First-principles data

We ran B2GP-PLYP-D3(BJ)//ωB97X-D3(BJ) on gaseous Fe(CO)5 (name: pentacarbonyliron) (remark: not checked against measurements; the double hybrid and the other functionals disagree; spin-contaminated) and found that its adiabatic electron affinity (AEA) is -1.17 eV and its anion vertical electron detachment energy (VEDE) is 0.49 eV.
We ran ωB97M(2) with measured sublimation enthalpies on the reaction Ir(CH2CHCHCH2)Cp(g) → Ir(s) + 9/2 C2H2(g) + H2(g) (remark: the same calculation in ωB97M-V missed its lab check) and found that its enthalpy of reaction at 298 K is 8.91 eV.
When two-step molybdenum thermal ALD on a Mo(110) substrate with a MoO₂(acac)2–H₂O pulse sequence (doses: 10 Pa for 2 s then 100 Pa for 10 s, with 5 s purges, acac: acetylacetonate) is calculated with a mean-field microkinetic model on optB88-vdW//rev-vdW-DF2 (worse than guessing on published processes) (remark: this model missed its lab check; the model has no sink for the precursor's carbon, so any that stays limits growth; saturation is unsure, as dense layers rebuild the surface; no growth of Mo, with solid MoO2 favoured; that may be false, as this functional puts deposition too far uphill), the net growth per cycle of molybdenum at a deposition temperature of 300 °C is 0.00 atoms/nm² and the net growth per cycle of molybdenum at a deposition temperature of 400 °C is 0.00 atoms/nm².
When the Nb_Ge defect in zinc-blende GeSi is calculated with r2SCAN (remark: the spin is unsure), the unpaired electron count at charge +1 is 0.0, the unpaired electron count at charge 0 is 1, the unpaired electron count at charge -1 is 2, the on-site magnetic moment of Nb in the 0 charge state, integrated over the PAW sphere is 0.64 Bohr magnetons and the on-site magnetic moment of Nb in the -1 charge state, integrated over the PAW sphere is 1.11 Bohr magnetons.
We ran HSE06 on r2SCAN geometries on an O atom (bonded to 1 Ga and 3 Zn at 1.87 to 2.08 Å) in amorphous In-Ga-Zn oxide (In:Ga:Zn = 1:3:6) (defect-free, quenched sample 2) (remark: such values missed their lab check; a learned potential made the glass) and found that its ¹⁷O quadrupolar coupling constant C_Q is 2.15 MHz.
We ran PBEsol ΔSCF on r2SCAN+rVV10 geometries on an N atom (bonded to C and N, and to Ru of the surface) of intact adsorbed 1,2,4-triazole on Ru(0001) (clean surface) (adsorption density 0.99 nm⁻²) (remark: not checked against measurements) and found that its core-level N 1s binding-energy shift (relative to N bonded to C and N in gaseous triazole, after adding the adsorbate-free surface's work function) is -1.72 eV.
We ran r2SCAN+rVV10 on the removal of one surface atom as AlCl3(g) on AlN(10-10), with one NH2 on each top Al and one H on each top N, after adsorbing 6.5 HCl per nm² (0.93 nm² surface cell) (remark: not checked against measurements; an upper bound) and found that its removal energy at the easiest site found, with any ligands taken from the surface is 6.15 eV.
We ran r2SCAN on Hf₀.₅Zr₀.₅O₂:Ca (3.12 cat%) in the monoclinic P21/c phase with compensating V_O on 1.56% of sites (epitaxial constraint: polar phase (001), biaxial strain -3%, orientation of lowest energy for this phase, 1 SQS, Zr₁₆Hf₁₅CaO₆₃) (remark: not checked against measurements) and found that its smallest pseudocubic lattice constant is 4.904 Å, its intermediate pseudo-cubic cell parameter is 5.111 Å and its maximum pseudocubic lattice parameter is 5.441 Å.
When a Br atom (in Br3Hf; bonded to Hf; accepting an H bond from N; one of 3 alike) of the adsorbed product of the step N-H* + HfBr4 → N-HfBr3* + HBr on β-Si₃N₄(0001) slab terminated by 6.0 NH₂ and 6.0 NH per square nanometer of surface (adsorption density 0.67 nm⁻²) is calculated with r2SCAN on r2SCAN+rVV10 geometries (remark: the product may have lower forms), the ground-state q_Bader(Br) is -0.66 e, the Bader charge of Br with the core hole (hole charge included) is 0.07 e, the core-hole-induced increase in the adsorbate's Bader electron count (overestimates CT) is 0.22 and the peak-to-peak variation of the initial-state bromine 3d5/2 shift among like atoms is 0.62 eV.
We ran RPBE//rev-vdW-DF2 on the surface step ScBr₃* + H* → ScBr₂* + HBr* on the Al/Sc-terminated (111) face of Al₃Sc (remark: no saddle, and the path may rise further; the top lies below the separated reactants or products) and found that its maximum energy along the proposed reaction path, relative to the separately adsorbed reactants is 2.27 eV.
When the dissociation of adsorbed CH₃C into adsorbed CH₂C and H on Rh(211) is calculated with optB88-vdW//rev-vdW-DF2 (remark: the same calculation in rev-vdW-DF2 missed its lab check), the forward activation barrier from the adsorbed reactant is 0.76 eV.
When an O atom (bonded to 1 In and 2 Ga at 1.84 to 2.18 Å) (the higher in coupling of 2 such) in amorphous InGaZnO4 of low density (5.53 g/cm³) (defect-free, quenched sample 4) is calculated with HSE06 on r2SCAN geometries (remark: such values missed their lab check; a learned potential made the glass), the ¹⁷O quadrupolar coupling constant C_Q is 5.96 MHz.
We ran r2SCAN on an In atom (bonded to 6 O; 3.92 Å from the defect) at interstitial H (charge -1; as H on metal; nearest metals In at 1.8 Å, In at 2.7 Å, In at 2.7 Å, In at 3.1 Å and In at 3.1 Å) in a-In–Ga–Zn–O with cation ratio In:Ga:Zn = 10:1:1 (remark: such values missed their lab check, which had only other elements; a learned potential made the glass; usually not the lowest form at this charge) and found that its QCC C_Q for In-115 is -224 MHz and its quadrupole asymmetry parameter η is 0.58.
When the tetragonal (P42/nmc) phase of ZrO₂ doped with Gd on 12.5% of cation sites, with 3.12% of the O sites vacant for charge compensation (epitaxial constraint: polar phase (111), biaxial strain +2%, orientation of lowest energy for this phase, 1 SQS, Zr₂₈Gd₄O₆₂) is calculated with r2SCAN+rVV10 (remark: the tetragonal cell is distorted, and is tetragonal only on average), the mean Bader charge on Gd atoms is 2.23 e, the mean Bader charge on Zr atoms is 2.69 e and the mean Bader charge on O atoms is -1.36 e.
When the Au_In defect in InP (total spin moment of 1 μB in the -1 charge state and 0 μB in the -2 charge state) is calculated with HSE06 (remark: such values missed their lab check), the reorganisation energy λ for q = -1, starting at the q = -2 equilibrium geometry is 0.14 eV, the Huang–Rhys factor S for relaxation in charge state -1 from the geometry of charge state -2 is 10, the energy of the effective phonon mode at charge -1, 1D configuration coordinate for the -1/-2 transition is 12 meV, the reorganisation energy λ for q = -2, starting at the q = -1 equilibrium geometry is 0.14 eV, the Huang–Rhys factor S for relaxation in charge state -2 from the geometry of charge state -1 is 10 and the energy of the effective phonon mode at charge -2, 1D configuration coordinate for the -1/-2 transition is 12 meV.
We ran PBEsol ΔSCF on r2SCAN+rVV10 geometries on a surface Hf atom (bonded to 6 O, and to O of the adsorbate; 1.6 Å below the adsorbate-free surface's top heavy atom; one of 2 alike) beside the adsorbed product of the step O-H* + Hf(OMe)4 → O-Hf(OMe)3* + MeOH on hydroxylated m-HfO₂(1̄11) slab with 2.3 singly coordinated and 2.3 bridge-bonded OH groups per nm² of surface (adsorption density 0.76 nm⁻²) (remark: its lab check passed, but had no case like this; the product may have lower forms; less sure for a transition metal in a compound) and found that its Hf 4f7/2 binding energy shift relative to the substrate peak is 0.15 eV.